Simulation summary

* MgYAuGa [F-43m], +2% uniaxial strain along [110], other dimensions held: PBEsol (remark: without LO-TO splitting) top zone-centre optical mode 215 cm-1
* Cu3Sn [P6_3/mmc], +1.5% biaxial strain in the (11-20) plane: r2SCAN (remark: without LO-TO splitting) top zone-centre optical mode 212 cm-1
* V3Mo5 [P4/mmm], at 16 GPa: PBEsol (remark: without LO-TO splitting) top zone-centre optical mode 335 cm-1
* In2GaAsSb2 [Imm2]: r2SCAN (remark: without LO-TO splitting) top zone-centre optical mode 223 cm-1
* Ge4SiC3 [P3m1]: LDA (remark: without LO-TO splitting) top zone-centre optical mode 1021 cm-1
* BaMgBiH [P3m1]: PBEsol (remark: without LO-TO splitting) top zone-centre optical mode 977 cm-1
* Cd2Sn3O8 [C2/m], at 4.5 GPa: r2SCAN (remark: without LO-TO splitting) top zone-centre optical mode 667 cm-1
* MgAgAl4 [C2/m], +2.4% biaxial strain in the (001) plane, other dimensions held: HSE06 (remark: without LO-TO splitting) top zone-centre optical mode 296 cm-1
* 1T-TiS2 [P-3m1]: rVV10 (remark: without LO-TO splitting) top zone-centre optical mode 349 cm-1
* Li5PTe [P4/mmm]: PBEsol (remark: without LO-TO splitting) top zone-centre optical mode 448 cm-1
* CaAuZn2Sn [I4mm], on the lattice of CaAuZn2Ge: MACE-MPA-0 (machine-learned potential) (remark: without LO-TO splitting) top zone-centre optical mode 205 cm-1
* RuCuAl2 [Fm-3m]: PBEsol (remark: without LO-TO splitting) top zone-centre optical mode 326 cm-1
* Cs3F2Br [P-3m1], -4.5% biaxial strain in the (10-10) plane: PBEsol (remark: without LO-TO splitting) top zone-centre optical mode 205 cm-1
* Ce3YO [Pm-3m], at 0.5 GPa: r2SCAN (remark: without LO-TO splitting) top zone-centre optical mode 345 cm-1
* NaHSe [Ama2]: PET-MAD-S 1.6 (machine-learned potential) (remark: without LO-TO splitting) top zone-centre optical mode 2374 cm-1
* D022 NbAl3: PET-OMAD-S (machine-learned potential) (remark: without LO-TO splitting) top zone-centre optical mode 337 cm-1